Q: What does DFT (r2SCAN) give for GaAsSe (P3m1, #156)?
A: The calculated density is 4.68 g/cc, the ΔE vs. competing phases is 42 meV/atom and the cohesive energy is 3.20 eV/atom.

Task: estimate the r2SCAN+rVV10 result for KZnHTe (P63mc, #186).
Answer: calculated density 3.94 g/cc, ΔE vs. competing phases 7 meV/atom and cohesive energy 2.50 eV/atom

Q: What does DFT (PBEsol) give for LaAgPd5ThS8 (Pmm2, #25)?
A: The calculated density is 6.95 g/cc and the density of states at the Fermi level is 0.35 per eV per atom.

Task: estimate the DFT (r2SCAN) result for Ti3Co4Be7Si (R-3m).
Answer: calculated density 4.97 g/cc, ΔE vs. competing phases 101 meV/atom, cohesive energy 4.57 eV/atom and density of states at the Fermi level 0.31 per eV per atom

Task: estimate the DFT (r2SCAN) result for Ti19GeS36 (P-3m1, #164).
Answer: calculated density 3.19 g/cc, ΔE vs. competing phases 8 meV/atom, cohesive energy 5.05 eV/atom and density of states at the Fermi level 0.45 per eV per atom

Q: What does DFT (r2SCAN) give for Ba2GeO4 (C2/m, #12)?
A: The calculated density is 5.68 g/cc, the ΔE vs. competing phases is 32 meV/atom and the cohesive energy is 5.45 eV/atom.
Experimentally, Ba2GeO4 (orthorhombic, Pnma) has a density of 5.71 g/cm³.

Task: estimate the r2SCAN+U result for Cu3WO6 (Pa-3, #205).
Answer: calculated density 6.64 g/cc and ΔE vs. competing phases 21 meV/atom
As measured, Cu3WO6 (Pa-3) has a density of 6620 kg/m³.

Q: What does r2SCAN+rVV10 give for TlInTeO6 (P321, #150)?
A: The calculated density is 7.83 g/cc, the ΔE vs. competing phases is -8 meV/atom and the cohesive energy is 4.07 eV/atom.